Simulation summary

HSE06 gives tetragonal CuAu3In8 (P422) a volume of 21.7 Å3/atom.
r2SCAN predicts that Zn4SnGeSi2As8 (P1) has a volume of 22.9 Å3/atom.
PET-OMat-S (machine-learned potential) gives monoclinic Ag2AlGaS2Te2 (C2) a volume of 26.4 Å3/atom.
rigid-ion Morse (force field) gives cubic SnSiO4 (F-43m) a volume of 22.5 Å3/atom.